The etch reaction MgF2(s) + 2 Htfac(g) → Mg(tfac)2(g) + 2 HF(g) (tfac = trifluoroacetylacetonate) of periodic bulk crystal of MgF2 (space group P42/mnm) was studied in rev-vdW-DF2//r2SCAN+rVV10 (remark: only r2SCAN+rVV10 has a lab check's verdict), where its overall ΔE per removed atom equals 2.38 eV.

A C atom (in C6H16HfN2; bonded to 3 H and N; one of 2 alike) of the adsorbed product of the step O-H* + O-Hf(NEtMe)3* → (O)2Hf(NEtMe)2* + HNEtMe (earlier: Hf(NEtMe)4 binds at O-H and loses NEtMe as HNEtMe) on a-Ta2O5 with OH coverage of 4.7 nm⁻² (surface coverage 0.79 nm⁻²) was studied in PBEsol ΔSCF on r2SCAN+rVV10 geometries (remark: not checked against measurements; one small patch, and a learned potential made the glass; the surface is metastable, as it has a lower form; the product may have lower forms), where its C 1s binding-energy shift relative to gas-phase Hf(NEtMe)4 (C bonded to 3 H and N), averaged over 4 atoms of this kind equals -0.46 eV.

Within HSE06 on r2SCAN geometries, P-4m2 Si3Ge with 3.8×10²⁰ Te atoms/cm³ occupying 3.12% of the Ge positions (ordered-alloy model without spin-orbit coupling, periodic arrangement of neutral dopant atoms, undoped bulk r2SCAN cell dimensions) (remark: this method missed its lab check) is found to have an electron effective mass from the plasma frequency (undoped host, rigid bands, same n) of 0.433 m0 and a bare plasma frequency ω_p of the pristine host under rigid-band n-type doping to the same carrier density of 1.55 eV.

The reaction Ga(PMe3)* + PMe3(g) → Ga(PMe3)2* at the added Ga atom (originally bonded to 6 F) on GaF3(01-12) plus one GaF3 unit (simulation cell with a 2.01 nm² cross-section parallel to the surface) was studied in HSE06-D3(BJ)//r2SCAN+rVV10 (remark: not checked against measurements; a state may be metastable), where its ligand-uptake reaction energy equals -1.56 eV.